Al7Te10 (space group R32, #155)
functional: DD-RSH-CAM with spin-orbit coupling
calculated E_g: 2.3 eV